DFT results

With phonons alone in PBEsol, at 300 K, we obtain for Au4Be3 [I4/mmm, No. 139] an electron mean free path at 300 K of 9.7 nm. With phonons alone in r²SCAN, at 300 K, we obtain for LiPd2Cu2 [R-3m, No. 166] an electron mean free path at 300 K of 34.0 nm. With phonons alone in PBEsol, at 300 K, we obtain for Zr2BeBN [R3m, No. 160] an electron mean free path at 300 K of 26.0 nm. With phonons alone in PBEsol, at 300 K, we obtain for CoNiSi4 [P4/mmm, No. 123] an electron mean free path at 300 K of 21.9 nm. Calculations on Zr4Mo3Re3Tc2 [Amm2, No. 38] with the Boltzmann equation for a metal (on r²SCAN's electron-phonon coupling, with PBEsol's spin-orbit correction) yield an electron mean free path at 300 K of 1.5 nm, an intrinsic (phonon-limited) resistivity ρ at 300 K of 103.86 micro-ohm cm, an electrical resistivity of a square nanowire 8 nm wide at 300 K (r2SCAN, with any SOC correction) of 107.9 micro-ohm cm, an electron transport relaxation time τtr at 300 K (Drude model, r2SCAN, incl. any SOC correction) of 4.3 fs, a r2SCAN electrical resistivity anisotropy ratio (max/min, including any SOC correction) of 1.29 and a lowest principal value of ρe-ph at 300 K from r2SCAN with any correction for spin-orbit interaction of 95.20 micro-ohm cm. Calculations on TaNbMo2C2N2 [Pmm2] with phonons alone in r²SCAN, at 300 K yield an electron mean free path at 300 K of 33.6 nm. With phonons alone in PBEsol, at 300 K, we obtain for HoNiC2 [Amm2, No. 38] an electron mean free path at 300 K of 4.1 nm. Calculations on ScHfN2 [P4/mmm] with phonons alone in PBEsol, at 300 K yield an electron mean free path at 300 K of 11.9 nm.